Simulation summary

* clean (-111) face of ZrO2 in the monoclinic phase, Cl atom (bonded to Cl) of intact adsorbed Cl2, coverage 0.75 per nm²: PBEsol ΔSCF on r2SCAN+rVV10 geometries (remark: not checked against measurements; at best metastable, as a reacted form is lower; less sure, as electrons probably drifted into a level that the hole pulls down) Cl 2p3/2 core-level shift (CLS) from Cl bonded to Cl in the free Cl2 molecule -3.02 eV
* initially bare monoclinic WO3(001), after adsorbing 1.8 HCl per nm², 1.08 nm² cell: HSE06//r2SCAN+rVV10 shift of the vacuum level from the unmodified surface, relative to the potential deep in the slab 0.04 eV
* MgZnSe2 in P-4m2, #115, As(i) defect, an ordered alloy, in the growth that favours it most, with chemical potentials relative to the elements of 0 eV for As: r2SCAN+rVV10 with HSE06 band edges (remark: a lower state may be missing; an unsure finite-size correction; not checked against measurements) formation energy at the VBM for charge state +4 1.04 eV
* 4H-carborundum, nearest-neighbor Cl(C)–Mg(Si) pair, 4H polytype, charge 0, spin 1/2, on the hexagonal site of C and the quasi-cubic site of Si, about C1 symmetry: PBEsol on HSE06 geometries total spin population on the C atoms 0.29 electrons, total spin population on the Cl atoms 0.02 electrons, total spin population on the Mg atoms 0.00 electrons, total spin population on the Si atoms 0.68 electrons
* TaSi2 in P6222, Ga migration by the vacancy mechanism, on Si's site, paired with a vacancy of Si: optB86b-vdW on r2SCAN geometries (remark: the same calculation in r2SCAN missed its lab check) activation energy of diffusion at a fixed vacancy concentration 0.73 eV
* Si-O bond breaking by the H3PO4/H3O⁺ pair in the water-solvated Si(CH3)(OH)2-OSiH3 cluster model of a low-dielectric-constant organosilicate, 3 further explicit waters, etchant at 1 mol/L, its parts already together, associative path: LC-ωPBE-D3(BJ)/SMD//B3LYP-D4 (remark: this method missed its lab check; the change with temperature is unreliable) lg(k/s⁻¹) per bond from Eyring theory at 80 °C and c(preassociated etchant) = 1 mol/L -1.1, lg(k/s⁻¹) per bond from Eyring theory at 160 °C and c(preassociated etchant) = 1 mol/L -0.7
* dysprosium(III) oxide in Ia-3, #206, Pd(i) defect: r2SCAN meta-GGA (remark: the spin is unsure; a lower state may be missing; 4f moments left out) number of unpaired electrons in the +4 charge state 0.0, number of unpaired electrons in the +3 charge state 1, number of unpaired electrons in the +1 charge state 1, number of unpaired electrons in the 0 charge state 0.0, number of unpaired electrons in the -2 charge state 0.0, m_loc(Pd), q = +3, PAW-sphere projection 0.48 μ_B
* amorphous InGaZnO4 generated with a cooling rate of 3 K/ps, Ga atom (bonded to 4 O; 3.78 Å from the defect) at an O vacancy holding one H (charge -1; as H on metal; the missing O was bonded to 1 In, 1 Ga and 1 Zn; nearest metals Ga at 1.6 Å, In at 1.9 Å, Zn at 1.9 Å, Ga at 3.2 Å and In at 3.5 Å): r2SCAN meta-GGA (remark: such values missed their lab check; a learned potential made the glass; metals trap two of the electrons, and in HSE06 such forms are almost never as stable as charge +1; includes a lasting rearrangement of the glass) ⁷¹Ga quadrupolar coupling constant C_Q 24.5 MHz, η (EFG) 0.44
* niobium metal in Im-3m, #229, Bi diffusing by the vacancy mechanism, on Nb's site, paired with a vacancy of Nb: r2SCAN meta-GGA (remark: not checked against measurements) 3D migration barrier 0.92 eV, highest saddle-point energy for solute jumps, relative to the most stable solute–vacancy pair 0.58 eV, binding energy of the solute–vacancy pair (positive values mean binding) 0.50 eV
* amorphous In-Ga-Zn-O (In:Ga:Zn = 2:1:1), O atom (bonded to 3 In and 1 Zn; 3.97 Å from the defect) at an O vacancy with one H 2.3 Å away (charge -1; as H on metal; the missing O was bonded to 1 In, 1 Ga and 1 Zn; the metals nearest to the vacant site are Ga at 1.6 Å, In at 1.8 Å, Zn at 2.6 Å, Zn at 2.9 Å and Ga at 3.4 Å): r2SCAN meta-GGA (remark: not checked against measurements; a learned potential made the glass; metals trap two of the electrons, and in HSE06 such forms are almost never as stable as charge +1; without the cell's charged background, about 0.2 eV higher per unit of positive charge; with the core hole its sign may differ) O 1s binding energy shift in the initial-state approximation, relative to the O mean in the pristine film 0.24 eV, O 1s binding energy shift without final-state effects, relative to the same atom in the absence of the defect -0.04 eV
* a 2-atom Nb cluster on Si(111), with one CH3 on each top Si atom, lowest form found, unreacted with the surface: DFT (PBEsol) (remark: the same calculation in r2SCAN+rVV10 missed its lab check; an atom lies within the surface; includes the cost of raising sunken adatoms to the surface; rests on an intact structure that is metastable against reacting with the surface) −E_form per atom of the adsorbed cluster, relative to isolated adatoms (positive = stable) -1.30 eV, energy to remove one atom from the cluster as an isolated adatom -2.60 eV
* zinc-blende indium(III) antimonide, Ba(In) defect: DD-RSH-CAM shortest Ba–Sb bond length, q = +1 3.23 angstrom, displacement of Ba from the lattice site in charge state +1 1.55 angstrom
* the reaction SiHCl3* → SiCl3* + H* on Co/Si-terminated CoSi(100) precovered with 3.2 Me-amd per nm², 1.56 nm² cell, Me-amd: N,N'-dimethylacetamidinate: harmonic transition-state theory on RPBE//rev-vdW-DF2 (remark: the layer has a lower arrangement that the search missed; a lower path may have been missed; the saddle is mainly another motion than the bond's breaking; may be too fast, as any rise to the separated fragments isn't counted) log10 of the forward rate constant in s⁻¹ at 200 °C -10.4, log10 of the forward rate constant in s⁻¹ at 300 °C -6.6, log10 of the forward rate constant in s⁻¹ at 400 °C -4.0, log₁₀ of the reaction probability per gas-surface collision at 300 °C, without blocking by the layer -23.4
* bare monoclinic HfO2(-111), band of the Si-O stretch of O bonded to two Hf and Si (mixed with the symmetric N-C stretch of CH3 bonded to N; one mode per cell) at the reacting site after the step SiMe2(NMe2)2 → SiMe2(NMe2)* + NMe2*, 1.3 nm² cell: rev-vdW-DF2 (remark: such values missed their lab check in r2SCAN+rVV10; the product may have lower forms) ω_harm 937 cm^-1
* polar orthorhombic (Pca21) ZrO2 with Zn on 6.25% of the cation sites and W on 6.25% of the cation sites, stress-free, one quasi-random Zr28Zn2W2O64 cell, single domain, axis 1 the long one and 3 along the polarization as counted from fluorite: DFT (PBEsol) (remark: not checked against measurements) C44 73 GPa, C55 72 GPa, C66 97 GPa
* Al-adatom-stabilized clean AlN(000-1)-(2×2) surface, reaction NH2N(CH3)2(g) → NH2* + N(CH3)2* (dissociative adsorption; NH2 goes to the N rest atom and N(CH3)2 to the Al adatom) at an adatom and the nearest rest atom (bare Al and bare N), 1.00 nm² cell: rev-vdW-DF2//r2SCAN+rVV10 (remark: r2SCAN+rVV10 missed its lab check on barriers; a state may be no true minimum) reverse activation energy 1.43 eV
* h-BN in P63/mmc, B on N's site next to a vacancy of N, at the measured lattice, charge 0, spin 1/2, about Cs symmetry, nucleus: B with 2 N at 1.43 to 1.44 Å and 1 B at 1.58 Å, 1.58 Å from the atom with the most spin: r2SCAN on HSE06 geometries (remark: in a test radical the isotropic part was over 25% off the all-electron value) isotropic hyperfine parameter a for ¹¹B -16.5 MHz, dipolar hyperfine coupling T of ¹¹B (A∥ = a_iso + 2T) 2.43 MHz
* NH-terminated TiN(111) (1 ML of NH on the sites of the next N layer), C atom (bonded to H and 2 C) of intact adsorbed hexafluoroacetylacetone (enol), coverage 1.08 per nm²: RPBE ΔSCF on r2SCAN+rVV10 geometries (remark: not checked against measurements; an idealized termination; a bond of the surface opens) core-level C 1s binding-energy shift (relative to C bonded to H and 2 C in gaseous Hhfac, after adding the adsorbate-free surface's work function) -4.36 eV
* theta-aluminium oxide in C2/m, #12, nearest-neighbor N(O)–H(i) pair, charge -1, spin 1/2, on the O site with 3 Al at a mean 1.83 Å, about Cs symmetry: HSE06 hybrid DFT (remark: this charge is never the stable one) total spin population on the Al atoms 0.34 electrons, total spin population on the H atoms 0.27 electrons, total spin population on the N atoms 0.12 electrons, total spin population on the O atoms 0.26 electrons
* P_Ta substitutional defect in amorphous Ru37Ta37N26, mean over sites: PBEsol on r2SCAN geometries (remark: not checked against measurements; a learned potential made the glass; only 2 sites gave a value) substitution energy with bulk P and bulk Ta as reference states 1.62 eV
* intact Si-N bond near the interface of nitrogen-treated SiO2 on Si(001), 0.0 Å into the amorphous SiO2 from interface 2, total charge 0, reaction: Si-N + H2 → Si-H + H-N: r2SCAN + harmonic transition-state theory (remark: one path at one site in one model; only H's modes are counted; no tunnelling; not checked against measurements) H/D KIE for the forward step at 125 °C 2.0, H/D KIE for the forward step at 400 °C 2.0, factor by which the reverse reaction is faster with hydrogen than with deuterium at 125 °C 3.8, factor by which the reverse reaction is faster with hydrogen than with deuterium at 400 °C 2.5
* an N vacancy near the interface of Si3N4 on Si(001), 0.3 Å into the amorphous Si3N4 from interface 1: TASK (remark: one site in one model; one charge is only metastable; the defect moves or rebonds away from this site; the same calculation in HSE06 missed its lab check) defect level (+1/-1) above EV of silicon 2.18 eV
* clean Si(001)-2×1, strained by +1.5% in its plane, neutral P atom on Si's site, 2.44 nm² cell: r2SCAN+rVV10 (remark: its k-points omit Γ, so the gap may be too wide; the reference's carrier lies at the surface, so it depends on that one's depth) highest occupied level of the slab (with P in the fourth atomic layer (between the dimer rows), relative to vacuum) -5.01 eV, lowest unoccupied level of the slab (with P in the fourth atomic layer (between the dimer rows), relative to vacuum) -4.90 eV, highest occupied level of the slab (with P in the fourth atomic layer (under a dimer row), relative to vacuum) -5.03 eV, lowest unoccupied level of the slab (with P in the fourth atomic layer (under a dimer row), relative to vacuum) -4.85 eV
* rock-salt MgO with 2 Nb for Mg and 6 Li for Mg in 16 formula units, lowest arrangement found, stress-free, space group Fmmm: DD-PBE0 on r2SCAN+rVV10 geometries (remark: not checked against measurements) computed bandgap energy 5.71 eV
* dissociation of adsorbed CH2CNCCH2 into adsorbed CH2CNCCH and H on the Co/Si-terminated CoSi2(110) surface: rev-vdW-DF2 carbon-hydrogen distance in the activated complex (bond being broken) 1.71 angstrom, magnitude of the imaginary frequency at the transition state in the rigid-slab approximation 778 cm^-1, Bader charge on the adsorbate in the transition state (net) -2.48 e, ZPE correction to Ea,fwd -0.13 eV
* the gas-phase protolysis Sc(Me-amd)Cp2 + N2H4 → Sc(Me-amd)(NH2NH)Cp + CpH, Me-amd: N,N'-dimethylacetamidinate: r2SCAN-D4//ωB97X-D3(BJ) (remark: the same calculation in ωB97M-V missed its lab check on activation energies) ΔH‡ (298 K, singlet path, vs. separated reactants) 69.2 kJ mol⁻¹
* all-amorphous Al2O3-on-SiO2 stack, O atom (bonded to 2 Si at 1.62 to 1.63 Å with an angle of 136°; 4.8 Å from the defect's centre; 2.6 Å into the amorphous SiO2 from the interface) at an O vacancy (charge 0; 4.8 Å into the amorphous SiO2 from the interface) in a stack: PBEsol ΔSCF on HSE06 geometries (remark: atoms' shifts narrowly missed their lab check; one small model of the interface; includes this model's interface dipole) ΔEB(O 1s) referenced to the average line position inside the a-Al2O3 layer without the defect 0.65 eV, O 1s binding energy shift due to initial-state effects, relative to the line averaged over the interior of the amorphous Al2O3 before the defect is introduced 0.22 eV, core-hole screening part of the oxygen 1s XPS peak shift from the mean position inside the defect-free amorphous Al2O3 layer 0.43 eV
* rhenium in P63/mmc, #194, freestanding 1.19 nm (10-10) film, 10 atomic layers, both faces Re-terminated and cut 0.80 Å above the next layer, 300 K, current along [0001]: PBEsol on rescaled r2SCAN geometries (remark: not checked against measurements) ballistic conductance normalised to width 16.2 G₀/nm, G_ballistic/A 1.06 ×10¹⁵ S/m², ballistic G/A as a fraction of the bulk value 0.689, σ/σ_bulk (same constant τ) 0.442
* a shorted capacitor of wurtzite AlN (0001) between Pt(111) electrodes, 8 cation planes thick, fcc Pt strained to fit the film, abrupt single-domain model, with 1/3 N added for each outermost cation at its top interface: RPBE on r2SCAN+rVV10 geometries (remark: not checked against measurements; an electrode reconstructed; such voltages were far off in lab checks, mostly with the wrong sign) built-in bias Vbi (TE minus BE electron barrier, D = 0) -0.64 V
* amorphous Ga-Zn mixed oxide with a molar Ga-to-Zn ratio of 2:1, O atom (neighbours Ga at 1.89 Å (which has 4 O), Ga at 1.96 Å (5 O), Ga at 2.17 Å (5 O), Ga at 2.18 Å (5 O)), defect-free, quenched sample 2, 1 eV broadening, energy scale calibrated to ZnO's measured peak: LAK with a full core hole on r2SCAN geometries (remark: not checked against measurements; a learned potential made the glass) O K-edge absorption cross section at the 1st of 3 peaks 1.32 Mb, O K-edge XAS peak cross-section (peak 2 of 3) 0.64 Mb, O K-edge absorption cross section at the 3rd of 3 peaks 0.42 Mb
* RhAl (CsCl prototype), Σ3 (112)[1-10] symmetric tilt grain boundary, Cl on Rh site, one solute atom per 0.87 nm²: r2SCAN meta-GGA (remark: not checked against measurements) ΔE_seg for the lowest-energy segregation site, bulk RhAl substitutional reference (negative = attractive) -1.48 eV
* bare GaN(10-10), Si atom (in H2ISi; bonded to 2 H and I, and to N of the surface) of reacted SiH2I2 (split into H2ISi (on Ga and N) and I (on Ga)), coverage 1.01 per nm²: r2SCAN ΔSCF on r2SCAN+rVV10 geometries (remark: not checked against measurements; other products may be lower) Si 2p3/2 core-level shift relative to Si bonded to 2 H and 2 I in gas-phase SiH2I2 -1.55 eV, initial-state component of the Si 2p3/2 chemical shift with respect to silicon bonded to 2 hydrogen and 2 iodine atoms in gaseous SiH2I2 -0.32 eV, Si 2p3/2 XPS shift, final-state part (ref. Si bonded to 2 H and 2 I in SiH2I2 gas) -1.23 eV